| Formula | Method | Ti–I interatomic distance for the bond that reacts in the first reactant [Å] | Mayer bond order (MBO) of the reactive Ti–I bond in the first reactant | Ti partial charge in the first reactant (Hirshfeld scheme) [e] | Length of the reacting Ge–H bond in the second reactant [Å] | MBO of the reacting Ge–H bond in reactant 2 | q_Hirshfeld(Ge) in reactant 2 [e] |
|---|---|---|---|---|---|---|---|
| the gas-phase ligand exchange TiI4 + GeH4 → TiHI3 + GeH3I | ωB97X-D3(BJ) | 2.49 | 1.33 | 0.17 | 1.53 | 0.96 | 0.24 |